Computed values

gaseous GeH(NH2)3, name: triaminogermane | G0W0@ωB97X-D3(BJ)//ωB97X-D3(BJ) | electron binding energy of occupied level 1, numbered downward from the highest with degenerate levels taken together 9.4 eV | electron binding energy of occupied level 2, numbered downward from the highest with degenerate levels taken together 9.9 eV | electron binding energy of occupied level 3, numbered downward from the highest with degenerate levels taken together 10.7 eV | electron binding energy of occupied level 4, numbered downward from the highest with degenerate levels taken together 12.5 eV | electron binding energy of occupied level 5, numbered downward from the highest with degenerate levels taken together 13.3 eV | electron binding energy of occupied level 6, numbered downward from the highest with degenerate levels taken together 13.9 eV
gaseous ZrCpH, name: (cyclopentadienyl)hydridozirconium | G0W0@ωB97X-D3(BJ)//ωB97X-D3(BJ) (remark: not checked against measurements) | electron binding energy of occupied level 1, numbered downward from the highest with degenerate levels taken together 6.2 eV | electron binding energy of occupied level 2, numbered downward from the highest with degenerate levels taken together 6.6 eV | electron binding energy of occupied level 3, numbered downward from the highest with degenerate levels taken together 9.1 eV | electron binding energy of occupied level 4, numbered downward from the highest with degenerate levels taken together 9.2 eV | electron binding energy of occupied level 5, numbered downward from the highest with degenerate levels taken together 9.4 eV | electron binding energy of occupied level 6, numbered downward from the highest with degenerate levels taken together 9.6 eV
gaseous ZnMe(NC4H8), name: methyl(pyrrolidino)zinc | G0W0@ωB97X-D3(BJ)//ωB97X-D3(BJ) | electron binding energy of occupied level 1, numbered downward from the highest with degenerate levels taken together 7.7 eV
gaseous SeCl2, name: selenium dichloride | G0W0@ωB97X-D3(BJ)//ωB97X-D3(BJ) | electron binding energy of occupied level 1, numbered downward from the highest with degenerate levels taken together 9.4 eV | electron binding energy of occupied level 2, numbered downward from the highest with degenerate levels taken together 12.2 eV | electron binding energy of occupied level 3, numbered downward from the highest with degenerate levels taken together 12.5 eV | electron binding energy of occupied level 4, numbered downward from the highest with degenerate levels taken together 13.6 eV | electron binding energy of occupied level 5, numbered downward from the highest with degenerate levels taken together 14.3 eV | electron binding energy of occupied level 6, numbered downward from the highest with degenerate levels taken together 15.1 eV
gaseous SiMe2F(NHSiMe3), name: fluorodimethyl(trimethylsilylamino)silane | G0W0@ωB97X-D3(BJ)//ωB97X-D3(BJ) | electron binding energy of occupied level 1, numbered downward from the highest with degenerate levels taken together 9.7 eV | electron binding energy of occupied level 2, numbered downward from the highest with degenerate levels taken together 10.9 eV | electron binding energy of occupied level 3, numbered downward from the highest with degenerate levels taken together 11.1 eV | electron binding energy of occupied level 4, numbered downward from the highest with degenerate levels taken together 11.4 eV | electron binding energy of occupied level 5, numbered downward from the highest with degenerate levels taken together 12.0 eV | electron binding energy of occupied level 6, numbered downward from the highest with degenerate levels taken together 13.3 eV
gaseous B(iPr)Cl2, name: dichloro(isopropyl)borane | G0W0@ωB97X-D3(BJ)//ωB97X-D3(BJ) | electron binding energy of occupied level 1, numbered downward from the highest with degenerate levels taken together 11.2 eV | electron binding energy of occupied level 2, numbered downward from the highest with degenerate levels taken together 11.6 eV | electron binding energy of occupied level 3, numbered downward from the highest with degenerate levels taken together 12.0 eV | electron binding energy of occupied level 4, numbered downward from the highest with degenerate levels taken together 12.4 eV | electron binding energy of occupied level 5, numbered downward from the highest with degenerate levels taken together 12.5 eV | electron binding energy of occupied level 6, numbered downward from the highest with degenerate levels taken together 13.2 eV
gaseous Si(vinyl)F2, name: difluoro(vinyl)silicon | G0W0@ωB97X-D3(BJ)//ωB97X-D3(BJ) (remark: not checked against measurements) | electron binding energy of occupied level 1, numbered downward from the highest with degenerate levels taken together 9.1 eV | electron binding energy of occupied level 2, numbered downward from the highest with degenerate levels taken together 11.3 eV | electron binding energy of occupied level 3, numbered downward from the highest with degenerate levels taken together 12.7 eV | electron binding energy of occupied level 4, numbered downward from the highest with degenerate levels taken together 13.1 eV | electron binding energy of occupied level 5, numbered downward from the highest with degenerate levels taken together 15.1 eV | electron binding energy of occupied level 6, numbered downward from the highest with degenerate levels taken together 15.3 eV
gaseous InF(OH), name: fluoro(hydroxo)indium | G0W0@ωB97X-D3(BJ)//ωB97X-D3(BJ) (remark: not checked against measurements) | electron binding energy of occupied level 1, numbered downward from the highest with degenerate levels taken together 9.3 eV | electron binding energy of occupied level 2, numbered downward from the highest with degenerate levels taken together 11.6 eV | electron binding energy of occupied level 3, numbered downward from the highest with degenerate levels taken together 11.9 eV | electron binding energy of occupied level 4, numbered downward from the highest with degenerate levels taken together 13.2 eV | electron binding energy of occupied level 5, numbered downward from the highest with degenerate levels taken together 13.4 eV | electron binding energy of occupied level 6, numbered downward from the highest with degenerate levels taken together 13.9 eV
gaseous Ti(NH2)4, name: tetraamidotitanium | G0W0@ωB97X-D3(BJ)//ωB97X-D3(BJ) (remark: not checked against measurements) | electron binding energy of occupied level 1, numbered downward from the highest with degenerate levels taken together 9.1 eV | electron binding energy of occupied level 2, numbered downward from the highest with degenerate levels taken together 9.3 eV | electron binding energy of occupied level 3, numbered downward from the highest with degenerate levels taken together 10.0 eV | electron binding energy of occupied level 4, numbered downward from the highest with degenerate levels taken together 12.5 eV | electron binding energy of occupied level 5, numbered downward from the highest with degenerate levels taken together 13.0 eV | electron binding energy of occupied level 6, numbered downward from the highest with degenerate levels taken together 15.8 eV
gaseous Ag(MeCp), name: (methylcyclopentadienyl)silver | G0W0@ωB97X-D3(BJ)//ωB97X-D3(BJ) (remark: not checked against measurements) | electron binding energy of occupied level 1, numbered downward from the highest with degenerate levels taken together 7.2 eV | electron binding energy of occupied level 2, numbered downward from the highest with degenerate levels taken together 7.4 eV | electron binding energy of occupied level 3, numbered downward from the highest with degenerate levels taken together 11.3 eV | electron binding energy of occupied level 4, numbered downward from the highest with degenerate levels taken together 11.4 eV | electron binding energy of occupied level 5, numbered downward from the highest with degenerate levels taken together 11.6 eV | electron binding energy of occupied level 6, numbered downward from the highest with degenerate levels taken together 11.8 eV
gaseous Fe(C2H4)(CO)4, name: tetracarbonyl(ethylene)iron | G0W0@ωB97X-D3(BJ)//ωB97X-D3(BJ) (remark: not checked against measurements) | electron binding energy of occupied level 1, numbered downward from the highest with degenerate levels taken together 8.1 eV | electron binding energy of occupied level 2, numbered downward from the highest with degenerate levels taken together 8.2 eV | electron binding energy of occupied level 3, numbered downward from the highest with degenerate levels taken together 9.0 eV | electron binding energy of occupied level 4, numbered downward from the highest with degenerate levels taken together 9.3 eV | electron binding energy of occupied level 5, numbered downward from the highest with degenerate levels taken together 10.6 eV | electron binding energy of occupied level 6, numbered downward from the highest with degenerate levels taken together 13.0 eV
gaseous TeI2, name: tellurium diiodide | G0W0@ωB97X-D3(BJ)//ωB97X-D3(BJ) | electron binding energy of occupied level 1, numbered downward from the highest with degenerate levels taken together 8.2 eV